compound, method, remark, result
LaSeF(0001) deposited on HfSe2(0001), r2SCAN+rVV10, -, work of interfacial separation 0.203 J m⁻²; minimum atom–atom distance between film and substrate 3.55 Å; interface dipole Δ -0.0102 eV
ε-GaSe(0001) deposited on NaScO2(0001), r2SCAN+rVV10, -, work of interfacial separation 0.281 J m⁻²; minimum atom–atom distance between film and substrate 3.11 Å; interface dipole Δ 1.64 eV
TlCl(110) deposited on cubic ZnS(110), r2SCAN+rVV10, -, work of interfacial separation 0.606 J m⁻²; minimum atom–atom distance between film and substrate 2.45 Å; interface dipole Δ -1.36 eV
HgCdTe2(001) [zincblende (100)] deposited on InSb(100), r2SCAN+rVV10, -, work of interfacial separation 0.917 J m⁻²; minimum atom–atom distance between film and substrate 2.72 Å; interface dipole Δ 0.171 eV
Pnma MoO3(100) on P63/mmc MoS2(0001), r2SCAN+rVV10, -, work of interfacial separation 0.278 J m⁻²; minimum atom–atom distance between film and substrate 3.07 Å; interface dipole Δ 1.44 eV
ZnGa2S4(100) deposited on AlN(11-20), r2SCAN+rVV10, -, work of interfacial separation 0.472 J m⁻²; minimum atom–atom distance between film and substrate 2.41 Å; interface dipole Δ -0.565 eV
NaN3(01-12) deposited on MgF2(110), r2SCAN+rVV10, -, work of interfacial separation 0.742 J m⁻²; minimum atom–atom distance between film and substrate 2.12 Å; interface dipole Δ -1.96 eV
P4/nmm WO3(001) on Pnma SrCO3(101), r2SCAN+rVV10, -, work of interfacial separation 0.423 J m⁻²; minimum atom–atom distance between film and substrate 2.32 Å; interface dipole Δ 0.904 eV
CuSe2(101) deposited on Mg3Sb2(10-11), r2SCAN+rVV10, this method failed a lab check: work of separation, work of interfacial separation 0.679 J m⁻²
Im-3m Cs(110) on I4/mcm Hf2Si(211), r2SCAN+rVV10, -, work of interfacial separation 0.783 J m⁻²; minimum atom–atom distance between film and substrate 3.62 Å; work function difference (film minus the substrate) -2.14 eV
Tm(0001) deposited on Ru(0001), r2SCAN+rVV10, -, work of interfacial separation 4.36 J m⁻²; minimum atom–atom distance between film and substrate 2.53 Å; work function difference (film minus the substrate) -1.75 eV
CaZn2As2(0001) deposited on GaAs(111)B, r2SCAN+rVV10, -, work of interfacial separation 1.42 J m⁻²; minimum atom–atom distance between film and substrate 2.44 Å; interface dipole Δ 0.321 eV
Pm-3m CoGa(110) on P4/mmm FePt(001), r2SCAN+rVV10, -, work of interfacial separation 4.25 J m⁻²; minimum atom–atom distance between film and substrate 2.29 Å; work function difference (film minus the substrate) 0.512 eV
Y3Ge4(001) deposited on Ge2ON2(100), r2SCAN+rVV10, this method failed a lab check: work of separation, work of interfacial separation 3.16 J m⁻²
ZnGa2O4(100) deposited on PtP2(100), r2SCAN+rVV10, -, work of interfacial separation 2.22 J m⁻²; minimum atom–atom distance between film and substrate 1.62 Å; interface dipole Δ -0.617 eV
Im-3m W(110) on F-43m CuCl(110), r2SCAN+rVV10, this method failed a lab check: work of separation, work of interfacial separation 2.10 J m⁻²